PBEsol predicts that a (001) film of MoCo2 (about 8 Å thick ({0001} on the underlying hexagonal axes), with Ni for the outermost Co) has an average distance from each atom to its closest neighbor of 2.461 Å, a separation of the outermost nuclei along the surface normal of 6.171 Å and a substituent–host NN distance in the slab of 2.484 Å.

PBEsol gives a slab model of the (110) surface of intermetallic Ti$_3$Co$_2$Cu (t ≈ 8 Å, outermost Co atoms replaced with Rh) an average distance from each atom to its closest neighbor of 2.527 Å, a separation of the outermost nuclei along the surface normal of 6.565 Å and a substituent–host NN distance in the slab of 2.510 Å.

r²SCAN gives the (010) face of intermetallic Pd$_6$ZnIn$_5$ [C2/m] (t$_{film}$ = 20.5 Å) an average distance from each atom to its closest neighbor of 2.725 Å, a height difference between the highest and lowest nuclei in the film of 18.58 Å and a separation of the closest pair of atoms of 2.598 Å.

PBEsol gives a slab model of the (100) surface of intermetallic LaPtAuAl$_2$ (around 9 Å in thickness, indices relative to the ordered structure's axes, outermost Al exchanged for Cd) an average distance from each atom to its closest neighbor of 2.637 Å, a separation of the outermost nuclei along the surface normal of 7.680 Å and a substituent–host NN distance in the slab of 2.718 Å.

HSE06 gives the (110) face of NaCl-type LiI (t$_{film}$ = 6.3 Å) an average distance from each atom to its closest neighbor of 2.895 Å, a height difference between the highest and lowest nuclei in the film of 4.250 Å and a separation of the closest pair of atoms of 2.793 Å.

HSE06 gives the (010) face of ordered Mg$_{0.5}$Cd$_{0.5}$Se$_{0.5}$Te$_{0.5}$ [Cc] (t$_{film}$ = 13.2 Å) an average distance from each atom to its closest neighbor of 2.630 Å, a height difference between the highest and lowest nuclei in the film of 11.68 Å and a separation of the closest pair of atoms of 2.513 Å.

r²SCAN gives the (001) surface of TiTaO4 [P2/c] (5.0 Å film) an average distance from each atom to its closest neighbor of 1.887 Å, a height difference between the highest and lowest nuclei in the film of 4.067 Å and a separation of the closest pair of atoms of 1.876 Å.

r²SCAN predicts that the (100) face of copper indium iron selenide (Cu$_2$InFeSe$_4$) [I$\bar{4}$2m] (t$_{film}$ = 11.3 Å) has an average distance from each atom to its closest neighbor of 2.401 Å, a height difference between the highest and lowest nuclei in the film of 11.07 Å and a separation of the closest pair of atoms of 2.293 Å.

r²SCAN predicts that the (100) surface of CdHg4Te5 [I-4m2] (9.2 Å film) has an average distance from each atom to its closest neighbor of 2.781 Å, a height difference between the highest and lowest nuclei in the film of 7.547 Å and a separation of the closest pair of atoms of 2.768 Å.

r²SCAN gives the (110) face of intermetallic TaRhAl$_2$ [P4/mmm] (t$_{film}$ = 12.4 Å) an average distance from each atom to its closest neighbor of 2.598 Å, a height difference between the highest and lowest nuclei in the film of 10.45 Å and a separation of the closest pair of atoms of 2.517 Å.

r²SCAN gives the (100) face of intermetallic Zr$_2$PtNi$_2$ [P4/mbm] (t$_{film}$ = 6.9 Å) an average distance from each atom to its closest neighbor of 2.523 Å, a height difference between the highest and lowest nuclei in the film of 5.373 Å and a separation of the closest pair of atoms of 2.425 Å.

PBEsol gives the (110) face of intermetallic MnRhCoGa [F$\bar{4}$3m] (t$_{film}$ = 6.2 Å) an average distance from each atom to its closest neighbor of 2.450 Å, a height difference between the highest and lowest nuclei in the film of 4.346 Å and a separation of the closest pair of atoms of 2.355 Å.

r²SCAN gives the (001) surface of Sc2GeTe4 [P-1] (19.2 Å film) an average distance from each atom to its closest neighbor of 2.815 Å, a height difference between the highest and lowest nuclei in the film of 19.09 Å and a separation of the closest pair of atoms of 2.668 Å.

PBEsol gives a slab model of the (10$\bar{1}$1) surface of intermetallic VSn (t ≈ 8 Å, outermost Sn atoms replaced with Ge) an average distance from each atom to its closest neighbor of 2.535 Å, a separation of the outermost nuclei along the surface normal of 6.538 Å and a substituent–host NN distance in the slab of 2.457 Å.

r²SCAN gives the (100) surface of Co3PtNi2 [C2/m] (11.4 Å film) an average distance from each atom to its closest neighbor of 2.420 Å, a height difference between the highest and lowest nuclei in the film of 10.06 Å and a separation of the closest pair of atoms of 2.321 Å.

r²SCAN predicts that the (001) surface of TiNiP [Pnma] (3.4 Å film) has an average distance from each atom to its closest neighbor of 2.271 Å, a height difference between the highest and lowest nuclei in the film of 2.021 Å and a separation of the closest pair of atoms of 2.141 Å.

r²SCAN gives the (110) face of intermetallic BaCd [Pm$\bar{3}$m] (t$_{film}$ = 5.9 Å) an average distance from each atom to its closest neighbor of 3.426 Å, a height difference between the highest and lowest nuclei in the film of 3.185 Å and a separation of the closest pair of atoms of 3.426 Å.

PBEsol gives the (10$\bar{1}$0) face of Co [P6/mmm] (t$_{film}$ = 11.2 Å) an average distance from each atom to its closest neighbor of 2.318 Å, a height difference between the highest and lowest nuclei in the film of 9.679 Å and a separation of the closest pair of atoms of 2.231 Å.

r²SCAN gives the (100) face of CrB-type NbB (t$_{film}$ = 6.6 Å) an average distance from each atom to its closest neighbor of 2.062 Å, a height difference between the highest and lowest nuclei in the film of 4.827 Å and a separation of the closest pair of atoms of 1.770 Å.

r²SCAN predicts that the (10$\bar{1}$0) face of lead cadmium selenide (PbCdSe$_2$) [P6$_3$mc] (t$_{film}$ = 11.0 Å) has an average distance from each atom to its closest neighbor of 2.709 Å, a height difference between the highest and lowest nuclei in the film of 11.90 Å and a separation of the closest pair of atoms of 2.542 Å.

r²SCAN predicts that the (100) face of intermetallic Au$_3$Ag [I4/mmm] (t$_{film}$ = 8.1 Å) has an average distance from each atom to its closest neighbor of 2.861 Å, a height difference between the highest and lowest nuclei in the film of 6.173 Å and a separation of the closest pair of atoms of 2.850 Å.

r²SCAN gives the (11-20) surface of Co5Pd [P-3m1] (7.6 Å film) an average distance from each atom to its closest neighbor of 2.376 Å, a height difference between the highest and lowest nuclei in the film of 7.014 Å and a separation of the closest pair of atoms of 2.298 Å.

PBEsol gives the (010) face of magnesium vanadium selenide (MgV$_2$Se$_4$) [C2/m] (t$_{film}$ = 6.8 Å) an average distance from each atom to its closest neighbor of 2.402 Å, a height difference between the highest and lowest nuclei in the film of 5.806 Å and a separation of the closest pair of atoms of 2.343 Å.

HSE06 predicts that the (110) face of Ni$_2$Ge$_3$O$_8$ [C2/m] (t$_{film}$ = 4.9 Å) has an average distance from each atom to its closest neighbor of 1.833 Å, a height difference between the highest and lowest nuclei in the film of 3.878 Å and a separation of the closest pair of atoms of 1.709 Å.

HSE06 predicts that the (101) face of scheelite-type CaWO$_4$ (t$_{film}$ = 4.7 Å) has an average distance from each atom to its closest neighbor of 1.848 Å, a height difference between the highest and lowest nuclei in the film of 4.320 Å and a separation of the closest pair of atoms of 1.752 Å.

HSE06 gives the (100) face of InAl$_2$P$_2$As [I$\bar{4}$m2] (t$_{film}$ = 4.0 Å) an average distance from each atom to its closest neighbor of 2.350 Å, a height difference between the highest and lowest nuclei in the film of 3.832 Å and a separation of the closest pair of atoms of 2.291 Å.

r²SCAN gives the (001) face of intermetallic CoPt$_5$Ni$_6$ [Immm] (t$_{film}$ = 11.2 Å) an average distance from each atom to its closest neighbor of 2.525 Å, a height difference between the highest and lowest nuclei in the film of 9.412 Å and a separation of the closest pair of atoms of 2.436 Å.

PBEsol gives the (100) face of intermetallic CaFeSn$_3$ [I4mm] (t$_{film}$ = 9.4 Å) an average distance from each atom to its closest neighbor of 2.634 Å, a height difference between the highest and lowest nuclei in the film of 7.645 Å and a separation of the closest pair of atoms of 2.448 Å.

r²SCAN predicts that the (010) face of radium gold oxide (Ra$_2$AuO$_3$) [Immm] (t$_{film}$ = 8.9 Å) has an average distance from each atom to its closest neighbor of 2.248 Å, a height difference between the highest and lowest nuclei in the film of 7.264 Å and a separation of the closest pair of atoms of 1.978 Å.

HSE06+D3 gives a 2D sheet of indium rhodium fluoride (InRhF$_6$) [C2/m] (3L) an average distance from each atom to its closest neighbor of 1.986 Å, a separation of the outermost nuclei along the surface normal of 11.06 Å and an average layer-to-layer distance of 4.265 Å.

PBEsol gives the (001) face of scandium iron silicide (ScFe$_4$Si$_2$) [P4$_2$/mnm] (t$_{film}$ = 7.4 Å) an average distance from each atom to its closest neighbor of 2.364 Å, a height difference between the highest and lowest nuclei in the film of 5.848 Å and a separation of the closest pair of atoms of 2.290 Å.

r²SCAN gives the (100) surface of TiRh2Sn [I4/mmm] (8.2 Å film) an average distance from each atom to its closest neighbor of 2.652 Å, a height difference between the highest and lowest nuclei in the film of 6.755 Å and a separation of the closest pair of atoms of 2.564 Å.